DFT results

Task: estimate the r2SCAN+D4 result for In2Ga2Sb3P (R3m) (+4.5% uniaxial strain along [11-20]).
Answer: uniaxial stress (+ tensile, − compressive) 2.885 GPa

Q: What does DFT-PBEsol give for 2H-copper aluminum dioxide (P63/mmc) (uniaxial [0001] strain of -4.5%, laterally clamped) (remark: doubtful)?
A: The uniaxial stress (+ tensile, − compressive) is -30.12 GPa.

Q: What does DFT-PBE give for PtSi4 (P4/nbm) (uniaxial [100] strain of -4.5%, laterally clamped)?
A: The uniaxial stress (+ tensile, − compressive) is -9.501 GPa.

Q: What does DFT-PBE give for In3GaPSb3 (Pmm2) (+3.6% [001] uniaxial strain)?
A: The uniaxial stress (+ tensile, − compressive) is 1.596 GPa.

Q: What does DFT-PBEsol give for Cu (Fm-3m) (+1.6% uniaxial strain along [111]) (remark: doubtful)?
A: The uniaxial stress (+ tensile, − compressive) is 3.565 GPa.

Task: estimate the DFT-PBEsol result for FeB (Pnma) (-3% uniaxial strain along [100]) (remark: doubtful).
Answer: uniaxial stress (+ tensile, − compressive) -4.998 GPa

Task: estimate the DFT-PBE result for K4Sb2O5 (Amm2) (-2.4% uniaxial strain along [001]).
Answer: uniaxial stress (+ tensile, − compressive) -0.882 GPa

Task: estimate the DFT (LDA) result for SnGe3O8 (C2/m) (+0.5% [001] uniaxial strain) (remark: doubtful: the cell may not be fully relaxed).
Answer: uniaxial stress (+ tensile, − compressive) 0.945 GPa

Task: estimate the DFT-PBEsol result for tetragonal tungstia (P4/ncc) (+3% [110] uniaxial strain).
Answer: uniaxial stress (+ tensile, − compressive) 8.682 GPa

Q: What does DFT-r2SCAN give for YBa2Cu3O7 (Pmmm) (+2% uniaxial strain along [100])?
A: The uniaxial stress (+ tensile, − compressive) is 2.874 GPa.

Task: estimate the DFT-PBEsol result for Na2LaNdO4 (I-4m2) (+2% uniaxial strain along [110]) (remark: doubtful: the cell may not be fully relaxed).
Answer: uniaxial stress (+ tensile, − compressive) 2.397 GPa

Q: What does DFT-PBEsol give for CoNiSi4 (R-3m) (uniaxial [0001] strain of +3%, laterally clamped) (remark: doubtful)?
A: The uniaxial stress (+ tensile, − compressive) is 8.394 GPa.

Task: estimate the DFT-PBE result for BaSrHfTiO6 (Cm) (+1% uniaxial strain along [001]).
Answer: uniaxial stress (+ tensile, − compressive) 2.345 GPa

Q: What does DFT-PBE give for ScCu3In2O6 (C2/m) (uniaxial [100] strain of -2.25%, laterally clamped)?
A: The uniaxial stress (+ tensile, − compressive) is -7.178 GPa.

Q: What does DFT-PBEsol give for beta-trigermanium tetranitride (P63/m) (uniaxial [1-100] strain of -2.25%, laterally clamped)?
A: The uniaxial stress (+ tensile, − compressive) is -6.701 GPa.

Task: estimate the DFT-PBEsol result for Cu2Sc2S3Se (C2) (-3% uniaxial strain along [100], other dimensions held) (remark: doubtful).
Answer: uniaxial stress (+ tensile, − compressive) -2.494 GPa

Task: estimate the DFT (LDA) result for Hg11Ga4P4Cl16 (C2/m) (uniaxial [001] strain of +2%, laterally clamped).
Answer: uniaxial stress (+ tensile, − compressive) 1.138 GPa

Task: estimate the DFT-PBEsol result for CoNi6Cu (P4/mmm) (-1.6% [001] uniaxial strain) (remark: doubtful).
Answer: uniaxial stress (+ tensile, − compressive) -2.822 GPa

Task: estimate the DFT-PBE result for hexagonal barium metatitanate (P63/mmc) (uniaxial [1-100] strain of +2%, laterally clamped).
Answer: uniaxial stress (+ tensile, − compressive) 4.666 GPa

Task: estimate the DFT-PBEsol result for SnGe3Si2N8 (Pm) (uniaxial [100] strain of +2.4%, laterally clamped).
Answer: uniaxial stress (+ tensile, − compressive) 6.479 GPa

Task: estimate the DFT-r2SCAN result for Sr2TiFeO6 (Fm-3m) (+1.5% [110] uniaxial strain).
Answer: uniaxial stress (+ tensile, − compressive) -0.877 GPa

Task: estimate the DFT-PBE result for OsFeSb3As (Pm) (-3% [010] uniaxial strain).
Answer: uniaxial stress (+ tensile, − compressive) -5.675 GPa

Q: What does DFT-PBEsol give for β-tritin tetranitride (-4.5% [0001] uniaxial strain)?
A: The uniaxial stress (+ tensile, − compressive) is -10.88 GPa.

Task: estimate the DFT-PBEsol result for RhCuAl4 (I422) (+1.2% [001] uniaxial strain).
Answer: uniaxial stress (+ tensile, − compressive) 1.754 GPa